First-principles data

1. H-passivated Si(110) with a single H bonded to every outermost Si atom, reaction Si-H* + SiCl4 → Si-Cl* + SiHCl3, A = 1.25 nm², P = 10 Pa: transition-state theory on r2SCAN+rVV10 (remark: this method missed its lab check on sticking probabilities) Arrhenius activation energy of the reaction from the adsorbed state at 250 °C 1.94 eV, log10(ν / s⁻¹) of the reaction out of the adsorbed state at 250 °C 11.9, base-10 logarithm of the unimolecular rate constant from the adsorbed state in s⁻¹ at 250 °C -6.8, log10 of the rate constant of the reverse reaction in s⁻¹ at 250 °C -7.5, log10 of the reaction probability at 250 °C -20.6
2. O vacancy near the interface of the (001) face of monoclinic ZrO2 on amorphous SiO2, depth 1.5 Å into m-ZrO2 measured from interface 1, 3 Zr neighbours: HISS (remark: one site in one model; includes a wider rearrangement of the stack; the same calculation in HSE06 missed its lab check) Hubbard U of the defect level, U_eff, with q = +1 as the middle charge state 0.48 eV
3. CaF2 [Fm-3m, #225], CaF2-type, under uniaxial tensile stress along [100]: r2SCAN meta-GGA spacing of the F-F neighbours stretched most by the load at 0% strain in tension 2.717 Å, spacing of the F-F neighbours stretched most by the load at 1% strain in tension 2.745 Å, spacing of the F-F neighbours stretched most by the load at 2.5% strain in tension 2.785 Å, spacing of the F-F neighbours stretched most by the load at 5% strain in tension 2.853 Å, spacing of the F-F neighbours stretched most by the load at 7.5% strain in tension 2.921 Å, spacing of the F-F neighbours stretched most by the load at 10% strain in tension 2.989 Å
4. amorphous HfF4, ligand transfer F* + Al(CH3)3 → CH3* + AlF(CH3)2, which hands CH3 to a top Hf atom (originally bonded to 6 F), 1.39 nm² cell: RPBE//r2SCAN+rVV10 (remark: not checked against measurements; one site of one small amorphous model) adsorption energy of the unreacted molecule (negative = exothermic) -0.32 eV, ΔE (separated reactants → separated products) 0.15 eV, reaction energy from the separated reactants to the adsorbed products, before desorption -0.50 eV, desorption energy of the product molecule 0.64 eV
5. 4H-SiC, Ti interstitial (Ti(i)), growth conditions chosen to minimise the dopant's formation energy, Ti chemical potential -1.51 eV referenced to the element: r2SCAN with HSE06 band edges (remark: a lower state may be missing; not checked against measurements) defect formation energy at the valence band maximum (q = +2) 4.09 eV, defect formation energy at the valence band maximum (q = +1) 6.05 eV, defect formation energy at the valence band maximum (q = 0) 8.87 eV, defect formation energy at the valence band maximum (q = -1) 12.02 eV, defect formation energy at the valence band maximum (q = -2) 15.74 eV, formation energy for E_F in the middle of the band gap 7.23 eV
6. gas-phase protolysis MoH2Cp2 + HCOOH → MoH(HCOO)Cp2 + H2: ωB97M-V//ωB97X-D3(BJ) (remark: this method missed its lab check on transition metals' reaction enthalpies) reaction enthalpy ΔH_r (298 K) -16.6 kJ/mol, ΔG_rxn (100 °C, 1 bar) 2.3 kJ/mol, ΔG_rxn (200 °C, 1 bar) 7.5 kJ/mol, ΔG_rxn (300 °C, 1 bar) 12.3 kJ/mol, ΔG_rxn (400 °C, 1 bar) 17.0 kJ/mol
7. aqueous-phase GeH(SiH3)F-SiH3, reactant, before attack at the bond written as a dash: ωB97M-V/SMD//B3LYP-D4 Ge-Si WBO (bond to leaving group) 0.97, IAO atomic charge at the Ge centre 0.55 e, partial charge on the leaving silicon from intrinsic atomic orbital analysis 0.44 e, E_HOMO -9.676 eV, ε_LUMO (orbital may be diffuse) 0.758 eV
8. clean InP(110), reaction Mg (adatom) + In (top layer) → Mg (top layer) + In (adatom) (an adatom's exchange into the top layer), 1.47 nm² cell: transition-state theory on rev-vdW-DF2//r2SCAN+rVV10 (remark: not checked against measurements; its electronic state is in doubt) log10 of the rate coefficient for crossing the barrier, in s⁻¹, at 400 °C 7.6, log10 of the rate coefficient for crossing the barrier, in s⁻¹, at 550 °C 8.6, log10 of the rate coefficient for crossing the barrier, in s⁻¹, at 700 °C 9.3
9. CoAl [Pm-3m, #221], B interstitial (B(i)), p(B2H6) = p(H2) = 1 bar, assuming no compound formation: PBEsol on rescaled r2SCAN geometries (remark: not checked against measurements; run without spin, though r2SCAN would give the crystal moments) log10 of the equilibrium concentration of dissolved B in atoms per host atom at 100 °C -36.7, log10 of the equilibrium concentration of dissolved B in atoms per host atom at 400 °C -18.1, log10 of the equilibrium concentration of dissolved B in atoms per host atom at 800 °C -9.4
10. monoclinic (P21/c) Hf0.5Zr0.5O2 with La on 6.25% of the cation sites, Ti on 3.12% of the cation sites and compensating vacancies on 1.56% of the O sites, stress-free, one quasi-random Zr15Hf14La2TiO63 cell: DFT-LDA (remark: not checked against measurements) total energy difference with respect to the polar Pca2_1 polymorph -19.3 meV per formula unit
11. InGaZnO4 (amorphous, quench rate = 3 K/ps), O atom (bonded to 3 In and 1 Ga; 3.02 Å from the defect) at interstitial H (charge -1; as a hydroxyl; nearest metals In at 2.5 Å, In at 2.5 Å, In at 2.7 Å, Zn at 2.8 Å and Zn at 2.8 Å): LAK on r2SCAN geometries (remark: such values missed their lab check; a learned potential made the glass; it may ionize in a larger cell; metals trap two of the electrons, and in HSE06 such forms are almost never as stable as charge +1; includes a lasting rearrangement of the glass) ¹⁷O quadrupolar coupling constant C_Q -2.27 MHz
12. N_O in amorphous In-Ga-Zn-O (In:Ga:Zn = 2:1:3): HSE06 hybrid DFT (remark: a learned potential made the glass; not checked against measurements, and a related check on crystals missed; the sites that gave a value needn't be typical) σ(ΔE_rxn) over sites for filling V_O from ½N2 (q = 0 → -1, E_F = E_C) 0.46 eV, σ(ΔE_rxn) over sites for filling V_O from ½N2 (q = +2 → -1, E_F = E_C) 0.69 eV